DFT results

MgInBi (space group F-43m), neutral In vacancy, 24-atom cell, from the pure elements / hybrid DFT (HSE06) (remark: doubtful: it includes the strain energy of another functional's geometry) / formation enthalpy 0.29 eV
Th3Pt4 (space group R-3), Ir substituting for Pt (site 3 of 3), 12.5% Ir / DFT-PBEsol / average DOS within approximately ±0.4 eV of the Fermi level 0.658 states/eV per atom
Li3VOF5 (space group P1), neutral Li vacancy (site 1 of 3), 30-atom cell / MS-B86bl / total magnetic moment per cell 1.999 μ_B / highest spin magnetic moment among all atomic sites 0.779 μ_B
Fe2USi2 (space group I4/mmm), (100) surface plane, 3.9 Å thick layer / DFT (LDA) / calculated bandgap 0.00 eV; vs experimental value: bulk Fe2USi2 (ThCr2Si2 type, I4/mmm): band gap = 0 eV (a metal, no gap)
NbW3Mo8 (space group Cmmm) / DFT (r2SCAN) / average DOS within approximately ±0.4 eV of the Fermi level 0.528 states/eV per atom
Ag4CaP2 (space group P42/mnm), (001) surface plane, 8.2 Å thick layer / hybrid DFT (HSE06) / vacuum work function 4.94 eV
Au3Rb2CsSb2 (space group C2/m) / DFT-PBEsol / volume per atom 32.8 A^3/atom
ordered Ge0.4Si0.6C (space group Imm2), two-dimensional structure, 2 ML / DFT (r2SCAN) / average DOS within approximately ±0.2 eV of the Fermi level 0.133 states/eV per atom
VNbSi (space group Pnma), (001) surface plane, 7.9 Å thick layer / DFT-PBEsol / calculated bandgap 0.00 eV
Hf2MgO5 (space group Cmcm), (001) surface plane, 5.2 Å thick layer / DFT (r2SCAN) / E_vac − E_CBM 1.86 eV
Sn5In3Pt4Rh2 (space group Pm) / hybrid DFT (HSE06) / volume per atom 20.6 A^3/atom
Sr4N2BrI (space group R-3m), neutral Sr interstitial, 32-atom cell / r2SCAN+D4 / total magnetic moment per cell 2 μ_B / highest spin magnetic moment among all atomic sites 0.200 μ_B
GaAl2PAs2 (space group Imm2), (010) surface plane, 5.9 Å thick layer / DFT (LDA) / E_vac − E_CBM 5.07 eV
ordered TaWS3.5Se0.5 (space group Cm), two-dimensional structure, thickness 1 layer / DFT (r2SCAN) (remark: doubtful: it includes the strain energy of another functional's geometry) / enthalpy of formation -1.02 eV/atom
Al2CuO4 spinel, silver at the copper position (Ag_Cu), 1 of 4 replaced / optB88-vdW / average DOS within approximately ±0.4 eV of the Fermi level 0.590 states/eV per atom / spin polarization ratio near the Fermi energy -26.23 % / total magnetic moment per cell 1.713 μ_B / highest spin magnetic moment among all atomic sites 0.543 μ_B
ScGeTaO6 (space group P42nm), (100) surface plane, 9.3 Å thick layer / DFT (LDA) (remark: doubtful: it includes the strain energy of another functional's geometry) / surface energy 1.48 J m⁻²
Se8Te3O (space group C2) / rev-vdW-DF2 / median photon energy hν for optical transitions 2.014 eV
MnZrGe2 (space group P4/nmm), zinc at the manganese position (Zn_Mn), 1 of 8 replaced / PET-OMat-S (machine-learned potential) / substitution energy E_sub 0.55 eV
orthorhombic EuI2 (space group Pbca) / DFT-PBEsol / highest spin magnetic moment among all atomic sites 6.942 μ_B
SnPb3Se4 (space group I4/mmm), (100) surface plane, 6.1 Å thick layer / DFT (r2SCAN) / E_vac − E_CBM 2.93 eV
ordered Ta0.5Nb0.5C (space group P4/nmm) / r2SCAN-L / calculated bandgap 0.00 eV
Ag3RbTe2 (space group C2/m), (110) surface plane, 13.0 Å thick layer / DFT (r2SCAN) / surface energy 0.28 J m⁻²
ZrCoSi (space group P4/nmm), As substituting for Si, 1 in 8 / r2SCAN+rVV10 / substitution energy E_sub -0.29 eV
UPS (space group P4/nmm), (100) surface plane, 9.3 Å thick layer / DFT (r2SCAN) / vacuum work function 3.70 eV